Simulation summary

* tetragonal P42/nmc phase of ZrO$_2$ with 12.5% of its cations replaced by Ce atoms clustered on adjacent sites, stress-free, Zr28Ce4O64 cell: r2SCAN+rVV10 (remark: not checked against measurements) isotropic aggregate bulk modulus, (K$_V$ + K$_R$)/2 188 GPa, Hill-averaged shear modulus 74 GPa
* Pca2₁ ZrO$_2$ with Lu on 3.12% and Ta on 3.12% of the cation sites, stress-free, one quasi-random Zr30LuTaO64 cell: r2SCAN+rVV10 (remark: not checked against measurements) isotropic aggregate bulk modulus, (K$_V$ + K$_R$)/2 210 GPa, Hill-averaged shear modulus 109 GPa
* Te-doped monoclinic HfO$_2$ (P21/c) with 12.5% of cation sites substituted, stress-free, one quasi-random Hf28Te4O64 cell: r2SCAN+rVV10 (remark: not checked against measurements) isotropic aggregate bulk modulus, (K$_V$ + K$_R$)/2 206 GPa, Hill-averaged shear modulus 92 GPa
* N-doped monoclinic Hf$_{0.5}$Zr$_{0.5}$O$_2$ (P21/c) with N on 9.38% of anion sites and charge-compensating vacancies on 4.69% of O sites, stress-free, one quasi-random Hf16Zr16O55N6 cell: r2SCAN+rVV10 (remark: not checked against measurements) isotropic aggregate bulk modulus, (K$_V$ + K$_R$)/2 209 GPa, Hill-averaged shear modulus 93 GPa
* P21/c monoclinic Hf$_{0.5}$Zr$_{0.5}$O$_2$ with 6.25% Gd and 3.12% Ce cation-site substitution and 1.56% compensating O-site vacancies, stress-free, one quasi-random Zr15Hf14Gd2CeO63 cell: r2SCAN+rVV10 (remark: not checked against measurements) isotropic aggregate bulk modulus, (K$_V$ + K$_R$)/2 172 GPa, Hill-averaged shear modulus 85 GPa
* polar orthorhombic (Pca21) HfO2 with Sr on 3.12% of the cation sites and compensating vacancies on 1.56% of the O sites, stress-free, one quasi-random Hf31SrO63 cell: DFT-PBEsol (remark: not checked against measurements) isotropic aggregate bulk modulus, (K$_V$ + K$_R$)/2 209 GPa, Hill-averaged shear modulus 105 GPa
* polar Pca2₁ phase of ZrO$_2$ with 12.5 cat.% Al and compensating vacancies on 3.12% of O sites, the Al filling adjacent cation planes perpendicular to b in turn, stress-free, Zr28Al4O62 cell: r2SCAN+rVV10 (remark: not checked against measurements; the polar phase is strongly distorted) isotropic aggregate bulk modulus, (K$_V$ + K$_R$)/2 195 GPa, Hill-averaged shear modulus 78 GPa
* HfO$_2$ in the polar orthorhombic Pca2_1 structure with Sc replacing 6.25% of the cations and O vacancies on 1.56% (compensating) and 3.12% (uncompensated) of the O sites, stress-free, one quasi-random Hf30Sc2O61 cell: DFT (LDA) (remark: not checked against measurements) isotropic aggregate bulk modulus, (K$_V$ + K$_R$)/2 224 GPa, Hill-averaged shear modulus 108 GPa
* vacancy-compensated ZrO$_2$:La (space group Pca21, 6.25 at.% La on a cation basis, 1.56% of O sites empty, dopants filling neighboring cation planes ⊥ c in turn), stress-free, Zr30La2O63 cell: DFT-PBEsol (remark: not checked against measurements) isotropic aggregate bulk modulus, (K$_V$ + K$_R$)/2 190 GPa, Hill-averaged shear modulus 92 GPa
* Si-doped monoclinic Hf$_{0.5}$Zr$_{0.5}$O$_2$ (P21/c) with 9.38% of cation sites substituted, stress-free, one quasi-random Zr15Hf14Si3O64 cell: r2SCAN+rVV10 (remark: not checked against measurements; the monoclinic phase is strongly distorted) isotropic aggregate bulk modulus, (K$_V$ + K$_R$)/2 178 GPa, Hill-averaged shear modulus 82 GPa
* polar orthorhombic (Pca2_1) HfO$_2$, La on 3.12% of cation sites, Al on 3.12% of cation sites, compensating O vacancies on 1.56% of O sites, stress-free, one quasi-random Hf30LaAlO63 cell: DFT (r2SCAN) (remark: not checked against measurements) isotropic aggregate bulk modulus, (K$_V$ + K$_R$)/2 200 GPa, Hill-averaged shear modulus 109 GPa
* baddeleyite-type (P21/c) Hf$_{0.75}$Zr$_{0.25}$O$_2$ with 4.69% of O sites left empty and no charge compensation of the vacancies, stress-free, one quasi-random Hf24Zr8O61 cell: r2SCAN+rVV10 (remark: not checked against measurements) isotropic aggregate bulk modulus, (K$_V$ + K$_R$)/2 168 GPa, Hill-averaged shear modulus 97 GPa